First-principles data

| Compound | Case | Functional | Remark | Solute segregation energy, referenced to a substitutional site in bulk RuAl (negative values favour segregation) [eV] |
|---|---|---|---|---|
| Al substituting for Ru at the Σ5 (210)[001] symmetric tilt grain boundary in RuAl with the CsCl structure | in place of an ruthenium atom 2.8 Å from the boundary plane, one antisite atom per 1.19 nm² | DFT (r2SCAN) | not checked against measurements | -0.15 |